Computed values

Ta cluster with 3 atoms on a free-standing MoS2 single layer containing V_S at one in 16 top S sites (prior to any reaction with the substrate) was studied in rev-vdW-DF2 (remark: the same calculation in r2SCAN+rVV10 missed its lab check; rests on an intact structure that is metastable against reacting with the surface; the flat form isn't level), where its energy of the heaped or upright form less the flat-lying form equals 0.86 eV.
a cluster of 6 Rh atoms on the bare TiN(100) surface (prior to any reaction with the substrate) was studied in PBEsol (remark: the same calculation in r2SCAN+rVV10 missed its lab check; a larger cell may hold a lower, longer shape), where its energy of the heaped or upright form less the flat-lying form equals -0.86 eV.
Within rev-vdW-DF2, a cluster of 6 Al atoms on the bare GaN(10-10) surface (prior to any reaction with the substrate) (remark: the same calculation in r2SCAN+rVV10 missed its lab check; a larger cell may hold a lower, longer shape; the flat form isn't level) is found to have an energy of the heaped or upright form less the flat-lying form of 0.94 eV.
Co_5 cluster on graphene (prior to any reaction with the substrate) was studied in rev-vdW-DF2 (remark: the same calculation in r2SCAN+rVV10 missed its lab check), where its energy of the heaped or upright form less the flat-lying form equals -1.18 eV.
a 4-atom Cu cluster on fluorinated α-Al2O3(0001), with 15.3 bridging F per nm² (unreacted with the surface) was studied in rev-vdW-DF2 (remark: the same calculation in r2SCAN+rVV10 missed its lab check), where its energy of the heaped or upright form less the flat-lying form equals -0.05 eV.
Within PBEsol, Zn2 cluster on Ru(0001) (prior to any reaction with the substrate) (remark: the same calculation in r2SCAN+rVV10 missed its lab check) is found to have an energy of the heaped or upright form less the flat-lying form of 1.36 eV.
a 4-atom Au cluster on monolayer WSe2 (unreacted with the surface) was studied in rev-vdW-DF2 (remark: the same calculation in r2SCAN+rVV10 missed its lab check), where its energy of the heaped or upright form less the flat-lying form equals -0.80 eV.
a 3-atom iridium cluster on the bare (0001) face of β-Si3N4 (prior to any reaction with the substrate) was studied in PBEsol (remark: the same calculation in r2SCAN+rVV10 missed its lab check; the surface is metastable, as it has a lower form), where its energy of the heaped or upright form less the flat-lying form equals 2.00 eV.
a 3-atom Pt cluster on the bare m-HfO2(-111) surface (prior to any reaction with the substrate) was studied in PBEsol (remark: the same calculation in r2SCAN+rVV10 missed its lab check), where its energy of the heaped or upright form less the flat-lying form equals -0.61 eV.
In_3 cluster on Si(111):H with each top-layer Si atom bonded to one H (prior to any reaction with the substrate) was studied in rev-vdW-DF2 (remark: the same calculation in r2SCAN+rVV10 missed its lab check; rests on an intact structure that is metastable against reacting with the surface), where its energy of the heaped or upright form less the flat-lying form equals 0.11 eV.
a supported W_2 cluster on θ-TaN(0001) terminated by a complete NH layer at the next N positions (prior to any reaction with the substrate) was studied in r2SCAN+rVV10 (remark: this method missed its lab check; rests on an intact structure that is metastable against reacting with the surface; the slab's magnetism may be an artefact; an idealized termination), where its energy of the heaped or upright form less the flat-lying form equals 0.53 eV.
Cu_5 supported on non-terminated Ge(100) with a p(2×2) buckled-dimer structure (prior to any reaction with the substrate) was studied in r2SCAN+rVV10 (remark: this method missed its lab check; may include a change of the surface itself; an atom lies within the surface), where its energy of the heaped or upright form less the flat-lying form equals -0.23 eV.